DFT results

compound  space group  system  method  E_f [eV per atom]  lab value
TcNbBaNaO₆  F4̄3m, no. 216  -  r2SCAN  -2.56  -
FeYI  P3̄m1, no. 164  no spin  r²SCAN+rVV10  -0.59  -
MoTaC  P3m1, no. 156  no spin  r2SCAN  -0.41  -
AuPa₂  R3̄m, no. 166  -  PBE  -0.09  -
BeSiN₂  Pca2₁, no. 29  -  HSE06  -1.31  -
GaIrLa  P4/nmm, no. 129  -  PBE  -0.71  -
BiRb₃  P6₃/m, no. 176  -  r2SCAN  -0.44  -
CuEuF₄  I4/mcm, no. 140  -  r2SCAN  -3.11  -
CuSr₂Ge₂O₇  C2/c, no. 15  -  r2SCAN  -2.17  -
PbO  R3m, no. 160  -  optB86b-vdW  -1.06  PbO (phase not stated): formation enthalpy -52.46 kcal/mol (291 K)
Na₂OHI  I4/mmm, no. 139  -  PBE  -1.28  -
InTaS2  P3m1  -  r²SCAN+rVV10  -0.91  -
UThF₉  P422, no. 89  -  r2SCAN  -4.01  -
LiBaBr3  Cmcm  -  HSEsol  -2.14  -
Cs₃NO₄  P4̄3m, no. 215  -  r2SCAN  -0.90  -
Ce2Mo2C3  C2/m  -  r2SCAN  -0.36  -
CsFe2O4  C2  -  r²SCAN+U  -1.48  -
ZrSc₂S₄  Cmmm, no. 65  -  r²SCAN+rVV10  -2.10  -
BaThO3  I4/mcm  -  r2SCAN  -3.61  -
δ′-NbN  P63/mmc  -  r2SCAN  -1.31  NbN (ε, hexagonal, P63/mmc): formation enthalpy -234 kJ/mol, or -1.21 eV/atom
rhombohedral Cr2S3  R-3  -  r2SCAN  -1.04  Cr2S3 (phase not stated): formation enthalpy -432.3 kJ/mol, or -0.8961 eV/atom (298.15 K)
Zn₂Ca₃P₂H₄  I4/mmm, no. 139  -  PBE  -0.62  -
Rb2PtF6  P-3m1  -  r²SCAN+rVV10  -2.43  -
Hg₅RbCl₁₁  C2/m, no. 12  -  r²SCAN+D3  -1.03  -